First-principles data

Formula	Space group	Case	Method	Formation energy [eV per atom]
Hf0.25Zr0.75SiO4	I41/amd	random alloy	r2SCAN	-3.43